HLE16 run on PdTl2F6(10-11) slab (P-3m1, trigonal), 10.4 Å thick layer finished: ionization potential = 9.45 eV
BLYP run on CaP4 (P21/c), (010) surface, 7.7 Å film finished: ionization potential = 4.15 eV
DFT-PBEsol run on Cd2SnO4(100) slab (C2/m, monoclinic), 10.0 Å thick layer finished: ionization potential = 6.33 eV
DFT-r2SCAN run on GaAl4P2As3(100) slab (Imm2, orthorhombic), 4.0 Å thick layer finished: ionization potential = 5.89 eV
MVS run on Ca2Au2AsSb(11-20) slab (P3m1, trigonal), 4.5 Å thick layer finished: ionization potential = 3.96 eV
DFT (LDA) run on CsSrSbBr6(11-20) slab (P312, trigonal), 3.8 Å thick layer (remark: doubtful: the cells may differ in a second way, such as a distortion that only some of them made, so their differences needn't come from the stated change) finished: ionization potential = 6.30 eV
DFT-HSE06 run on In2Ti2O7 (C2/m), (110) surface, 10.4 Å film finished: ionization potential = 8.13 eV
DFT-PBEsol run on Ag2HgGeSSe3(010) slab (Cm, monoclinic), 4.1 Å thick layer finished: ionization potential = 5.81 eV
DFT-PBEsol run on Na2TlPS4 (I-42m), (100) surface, 10.6 Å film finished: ionization potential = 5.50 eV
EV93 run on YSiO (R-3m), (11-20) surface, 7.5 Å film finished: ionization potential = 3.28 eV
DFT-r2SCAN run on LiO2Cl (P42/ncm, tetragonal), two-dimensional (2D) nanosheet, 2-layer-thick film finished: ionization potential = 4.97 eV
DFT (LDA) run on CuC3NH4I (P-1), sheet, 1 layer finished: ionization potential = 4.58 eV
HSE03 run on MgZn2SSe2(100) slab (I-4m2, tetragonal), 7.9 Å thick layer finished: ionization potential = 6.51 eV
optPBE-vdW run on CsRb4F5(100) slab (C2/m, monoclinic), 11.6 Å thick layer finished: ionization potential = 5.34 eV
vdW-DF2 run on Pb3CdSnS5(11-20) slab (R3m, rhombohedral), 4.1 Å thick layer finished: ionization potential = 5.28 eV
DFT-r2SCAN run on SrH4N2(001) slab (I41/amd, tetragonal), 13.6 Å thick layer finished: ionization potential = 4.03 eV